Calculated properties

At the PBEsol level, NbWGe2Si2 (100) [C2/m] (4.1 Å thick film) shows a specific surface energy of 1.90 J/m^2. According to HSE06, a Te-for-Se substitution in Ti3Se [P1] (1-in-8 replacement) has a substitution energy E_sub of 1.28 eV. At the rVV10 level, ordered Al0.5Ga0.5GeSe [P2/m] (remark: doubtful: the gap is so narrow that the bands may be crossed or inverted) shows a calculated band gap of 0.14 eV. At the PBEsol level, MnAl2Ge (001) [Cmcm] (15.7 Å thick film) shows a specific surface energy of 1.66 J/m^2. At the LDA level, CaMg5Cu2 [Immm] shows a density of states within about 0.4 eV of the Fermi energy of 0.458 states/eV per atom. At the PET-OMAD-S (machine-learned potential) level, Ti7Sn4 [R-3m] shows a bulk modulus B of 108 GPa. At the PBEsol level, VNi [Cmmm] shows a density of states within about 0.4 eV of the Fermi energy of 0.955 states/eV per atom. At the LDA level, an Ir-for-Hf substitution in tetragonal SrHfO3 (1-in-8 replacement) shows a total spin moment ms of the cell of 1 μ_B and a highest spin moment of any atom of 0.562 μ_B. At the HSE06 level, ordered Cd0.5Mg0.125Zn0.375S0.25Te0.75 [Cm] shows a calculated band gap of 1.28 eV. According to HSE06, Ag substituting for Ir in V6IrAl [Pm-3] (1 in 4) has a substitution energy E_sub of 3.97 eV. According to r2SCAN+rVV10, a Mn-for-Cu substitution in Ti3Ru2Cu [P4/mmm] (1-in-4 replacement) has a density of states within about 0.4 eV of the Fermi energy of 0.562 states/eV per atom. According to r2SCAN+SOC, Rh5Cu (110) [P4/mmm] (7.6 Å thick film) has a density of states within about 0.2 eV of the Fermi energy of 1.694 states/eV per atom. According to MACE-MPA-0 (machine-learned potential), Fe6PdNi5 (010) [Cmmm] (5.3 Å thick film) has a specific surface energy of 2.36 J/m^2. According to LDA, a (010) film of La2AgSi (about 9 Å thick (on the ordered crystal's own axes), with Au for the outermost Ag) has a WF of 3.17 eV. At the HSE06 level, the (10-10) surface of Co2Ag [P-3m1] (6.8 Å film) (remark: doubtful: the cells may be in different spin or electronic states, so their differences needn't come from the stated change) shows a WF of 4.36 eV. At the revTPSS level, an In-for-Ge substitution in Fe3Sn2Ge [P6/mmm] (1-in-6 replacement) (remark: not the ground state; doubtful: it includes the strain energy of another functional's geometry) shows a substitution energy E_sub of 0.25 eV. At the r2SCAN level, La2RhAs2 (10-10) [P63/mmc] (11.0 Å thick film) shows a WF of 3.13 eV. According to HSE06, Be substituting for B in In2AlBSb4 [Pmm2] (1 in 4) has a calculated width of the largest electronic gap close to EF of 0.655 eV and a calculated HOMO-LUMO energy gap ΔEHL of 0.000 eV. At the HSE06 level, a neutral vacancy on the Rh sublattice (site 3 of 3) in Rh5PtAl6 [Cmmm] (36-atom cell, μi = μi(pure element)) (remark: doubtful: it includes the strain energy of another functional's geometry) shows a defect formation energy of 2.39 eV. According to r2SCAN, Pb substituting for Li (site 1 of 2) in Li2ZnSnS4 [Pc] (1 in 8) has a lattice parameter along the a axis of 6.430 Å, a lattice constant b of 6.824 Å, a length of lattice vector c of 10.37 Å, an average distance from the dopant site to its 4 nearest neighbors of 2.823 Å and a relative change in volume per atom of 4.761 %. At the PET-OMat-S (machine-learned potential) level, NbWCo10Pt2Al2 [Imm2] shows a bulk modulus B of 193 GPa. According to mTASK, a Mn-for-Ti substitution in Ca2TiIr3 [P63/mmc] (1-in-6 replacement) has a density of states within about 0.4 eV of the Fermi energy of 0.584 states/eV per atom, a spin polarization near the Fermi level of -2.77 %, a total spin moment ms of the cell of 4.152 μ_B and a highest spin moment of any atom of 3.996 μ_B. According to r2SCAN, Ni substituting for Cu in LaScCu4 [Cmmm] (1 in 16) has a substitution energy E_sub of -0.18 eV. According to OFR2, a neutral vacancy on the Si sublattice (site 4 of 8) in GeSi4C2 [Cm] (calculated in a cell of 42 atoms) has a density of states within about 0.4 eV of the Fermi energy of 0.169 states/eV per atom.